Simulation summary

| Formula | Space group | Theory | Result |
|---|---|---|---|
| ScCl3 | Immm | DFT-r2SCAN | εs 11.3 |
| Sc4Se3S | R-3m | linear response in r2SCAN | electron-phonon coupling parameter λel-ph 0.63 |